Within r²SCAN, Sc2AlGaN4 in Pm (at 20 GPa) is found to have a hole mass (harmonic mean over directions) of 0.445 m_e.
Ni5Sn in No. 155 (FM) was studied in HSE, where its net moment equals 0.50 μB per atom.